Calculated properties

Crystal & Method & Remark & ΔE$_{rxn}$ (species adsorbed separately) [eV] \\
\hline
loss of one H atom from adsorbed BH$_3$ to the Ru(10$\bar{1}$1) surface, leaving BH$_2$* and H* & rev-vdW-DF2 & not checked against measurements & -0.38 \\
surface reaction MoO$_2$(CH$_3$)I_ads → MoO$_2$I_ads + CH$_3$_ads over Mo(110) & RPBE//rev-vdW-DF2 & this method puts whole depositions too far uphill; a bond is so stretched that an adsorbate may be little more than its pieces & -0.59 \\